Calculated properties

formula & space group & case & functional & result & experiment \\
\hline
CoFeLu₂C₂ & P4̄m2 & - & r2SCAN & bulk modulus 135 GPa & - \\
FeCN₃H₆S₂ & P2₁/c & - & r²SCAN+rVV10 & volume 11.6 Å³ per atom & - \\
Ir₄O & Pm3̄m & - & r2SCAN & density 19.14 g/cm³; energy above competing phases 1236 meV/atom; cohesive energy 5.32 eV/atom; states at Fermi level 0.96 per eV per atom & - \\
NbTiLa₂O₃N₃ & R3 & - & r²SCANh & magnetic moment 0.00 μB per atom & - \\
GaTi3N4 & P-6m2 & - & r2SCAN & volume 10.1 Å³ per atom & - \\
BiSnRb & P6₃mc & spin-restricted & r2SCAN & density 5.55 g/cm³; cohesive energy 2.45 eV/atom & - \\
Ga₂Be₄Ge₃SiN₁₀ & C2 & (130) surface & r2SCAN & surface energy 2.93 J/m² & - \\
Hf₅C₂ & R3̄m & - & r2SCAN & magnetic moment 0.00 μB per atom & - \\
Al₂Te₃ & P1 & - & a learned potential, on a structure that the potential relaxed and DFT didn't & volume by a learned potential, on a structure that it relaxed and DFT didn't 31.19 Å³ per atom; formation energy by a learned potential, on a structure that it relaxed and DFT didn't -0.530 eV per atom; energy above rivals by a learned potential, on a structure that it relaxed and DFT didn't 37 meV per atom & Al2Te3 (phase not stated): formation enthalpy -78 kcal/mol (298 K, combustion microbomb calorimetry) \\
Ga3O4 & C2/m & - & r2SCAN & density 5.67 g/cm³; energy above competing phases 49 meV/atom; cohesive energy 4.79 eV/atom & - \\
FeW & Pm3̄m & - & r2SCAN & volume 13.6 Å³ per atom & - \\
Ti₅Ge₂ & Pnma & spin-restricted & r²SCAN+rVV10 & volume 16.4 Å³ per atom & - \\
BiPd2ZrS6 & Pm & - & r²SCAN+rVV10 & volume 21.7 Å³ per atom & - \\
Al₃OF₇ & Pmn2₁ & - & r2SCAN & density 3.66 g/cm³; energy above competing phases 76 meV/atom; cohesive energy 5.51 eV/atom & - \\
AgMoAsS & Pmn2₁ & - & HSE06 & theoretical least direct gap 0.62 eV & - \\
chalcopyrite NaPN₂ & I4̄2d & (001) surface & r2SCAN & surface energy 1.87 J/m² & - \\